Formula; Space group; Case; Theory; Calculated energy band gap [eV]
orthorhombic TaNb4Mo; Cmmm, #65; +1% strain applied along the [100] axis; DFT-PBEsol; 0.0